r2SCAN with HSE06 band edges predicts that Sc on C's site in 3C-SiC (F-43m) (with the pure elements as reservoirs) (remark: not converged with the cell's size; not checked against measurements) has a midgap formation energy of 7.45 eV and a favored charge state for the Fermi level at the gap center of 2 e. DFT-HSE06 predicts that substitutional Ge on the Zr site in ordered Hf0.5Zr0.5O2 (P2_1, #4) (atomically ordered alloy, each species in equilibrium with its pure elemental phase) (remark: a hybrid suits this metal reservoir poorly; not checked against measurements) has a midgap formation energy of 6.90 eV, a favored charge state for the Fermi level at the gap center of 0.00 e, a defect formation energy at the valence band maximum (q = +2) of 4.89 eV, a defect formation energy at the valence band maximum (q = 0) of 6.90 eV and a defect formation energy at the valence band maximum (q = -2) of 14.69 eV. rev-vdW-DF2 with HSE06 band edges gives substitutional F on the Sb site in zinc-blende gallium(III) antimonide (F-43m, #216) (chemical potentials referenced to the elemental phases) (remark: an unsure finite-size correction; not checked against measurements) a midgap formation energy of -1.59 eV and a favored charge state for the Fermi level at the gap center of -2 e. rev-vdW-DF2 with HSE06 band edges gives H on Si's site in diamond cubic Si (Fd-3m) (with the pure elements as reservoirs) (remark: not checked against measurements) a midgap formation energy of 3.09 eV and a favored charge state for the Fermi level at the gap center of 0.00 e. rev-vdW-DF2 with HSE06 band edges gives substitutional Fe on the Si site in zinc-blende Ge0.5Si0.5 (chemical potentials referenced to the elemental phases) (remark: not checked against measurements) a midgap formation energy of 2.18 eV and a favored charge state for the Fermi level at the gap center of -1 e. rev-vdW-DF2 with HSE06 band edges gives substitutional S on the O site in romarchite (tin(II) oxide) (chemical potentials referenced to the elemental phases) (remark: an unsure finite-size correction; not checked against measurements) a midgap formation energy of 3.47 eV and a favored charge state for the Fermi level at the gap center of 0.00 e. rev-vdW-DF2 with HSE06 band edges predicts that substitutional Ni on the Ga site in β-gallia (C2/m, #12) (4i Wyckoff site, 6 O neighbours, mean distance 2.00 Å, chemical potentials set to the elemental phases) (remark: not checked against measurements) has a midgap formation energy of 3.23 eV and a favored charge state for the Fermi level at the gap center of 0.00 e. r2SCAN with HSE06 band edges predicts that substitutional Ga on the Te site in alpha-tellurium(IV) oxide (P4_12_12, #92) (chemical potentials referenced to the elemental phases) (remark: not checked against measurements) has a midgap formation energy of -1.47 eV and a favored charge state for the Fermi level at the gap center of -1 e.